At the PBEsol ΔSCF on r²SCAN+rVV10 geometries level, a surface Al atom (bonded to 6 O, and to Al of the adsorbate; 3.1 Å below the adsorbate-free surface's top heavy atom) beside the adsorbed product of the step O-H* + (O)2AlEt* → (O)3Al* + C2H6 (earlier: AlEt3 monomer binds at O-H and loses Et as C2H6, then the grafted group loses Et as C2H6 to another O-H) on hydroxylated α-Al2O3(0001) (15.3 bridging OH/nm²) (θ = 0.73 nm⁻²) (remark: its lab check passed, but had no case like this; the product may have lower forms) shows an Al 2p3/2 binding energy shift relative to the substrate peak of 0.10 eV.

At the HSE06 ΔSCF on r²SCAN+rVV10 geometries level, an Al atom (bonded to 3 Cl, and to 2 F of the surface) of intact adsorbed AlCl3 on AlN(0001), with three F for every four top Al atoms (coverage 1.00 per nm²) (remark: its lab check passed, but had no case like this; the slab has an unscreened polarization field; partly dissociated, with a bond stretched by over 18%; the slab's own field lowers the top's lines by roughly 0.55 eV against the substrate's; at best metastable, as a reacted form is lower; a bond of the surface opens) shows an Al 2p3/2 binding energy shift relative to the substrate peak of 2.43 eV.

According to r²SCAN ΔSCF on r²SCAN+rVV10 geometries, an Al atom (in CH3Al; bonded to C, and to 3 O of the surface) of the adsorbed product of the step O-H* + O-AlMe2* → (O)2AlMe* + CH4 (earlier: AlMe3 monomer binds at O-H and loses Me as CH4) on amorphous Ta2O5 with 4.7 OH groups/nm² (θ = 0.79 nm⁻²) (remark: not checked against measurements; one small patch, and a learned potential made the glass; the surface is metastable, as it has a lower form; the product may have lower forms) has an aluminum 2p3/2 core-electron binding energy shift (ΔCEBE) from Al bonded to 3 C in an isolated Al(CH₃)₃ molecule of -0.84 eV, a ΔBE_initial(Al 2p3/2) vs. Al bonded to 3 C in gas-phase AlMe3 of 0.41 eV and a screening part of the Al 2p3/2 shift with respect to Al bonded to 3 C in gaseous trimethylaluminium of -1.25 eV.

According to RPBE ΔSCF on r²SCAN+rVV10 geometries, an Al atom (in a molecule with no bond to the surface; bonded to O and 2 C) of intact adsorbed AlMe2(OiPr) on Ru(0001), with a full layer of H in fcc hollows (coverage 0.99 per nm²) (remark: not checked against measurements; at best metastable, as a reacted form is lower; a charge-transfer final state, so the main line may lie higher) has a core-level Al 2p3/2 binding-energy shift (relative to Al bonded to O and 2 C in gaseous AlMe2(OiPr), after adding the adsorbate-free surface's work function) of -1.60 eV.